Computed values

Sc4MgC2S [P-6m2], (11-20) facet, 8.4 Å film
functional: hybrid DFT (HSE06)
density of states within about 0.2 eV of the Fermi energy: 0.338 states/eV per atom

In4NiPd [Fmmm], neutral native nickel interstitial (Ni_i), 24-atom cell, from the pure elements
functional: DFT (PBEsol)
formation enthalpy: 0.24 eV

tetragonal CsO2 [I4/mmm], (001) facet, 14.3 Å film
functional: DFT (PBEsol)
density of states within about 0.2 eV of the Fermi energy: 2.248 states/eV per atom

RuYSi [Pnma]
functional: PBEsol+DMFT
computed band-gap energy: 0.00 eV

SnPt6Mg [P4/mmm], neutral platinum-site vacancy (VPt) (next to 2 Mg, 8 Pt and 2 Sn), 32-atom cell
functional: DFT (PBEsol)
density of states within about 0.4 eV of the Fermi energy: 0.617 states/eV per atom

K2CdPbO4 [P2/m], neutral Pb-on-Cd antisite, 32-atom cell, from the pure elements
functional: AM05
remark: doubtful: it includes the strain energy of another functional's geometry
formation enthalpy: 0.44 eV

La2NiPtO6 [C2/m], Al substituting for Ni, 1 in 4
functional: r2SCAN+rVV10
remark: not the ground state
total spin magnetic moment of the cell: 5 μB
largest atomic spin magnetic moment: 1.530 μB

InPt2Gd [P63/mmc], (10-10) facet, 7.9 Å film
functional: HISS
density of states within about 0.2 eV of the Fermi energy: 0.378 states/eV per atom
degree of spin polarisation around E_F: -3.00 %
largest atomic spin magnetic moment: 7.159 μB

PtPS [P213], bromine substituting for sulfur (BrS), 1 in 16
functional: PET-OMAD-S (machine-learned potential)
ΔE_sub: 1.54 eV

In3P2Sb [Cmc21], (110) surface, 12.7 Å film
functional: vdW-DF3-opt2
ionisation energy: 5.16 eV

AlZnLa [Pnma], (110) facet, 7.9 Å film
functional: DFT (r2SCAN)
work function φ: 3.04 eV

NbW4Mo [Amm2], (010) surface, 7.9 Å film
functional: hybrid DFT (HSE06)
density of states within about 0.2 eV of the Fermi energy: 0.588 states/eV per atom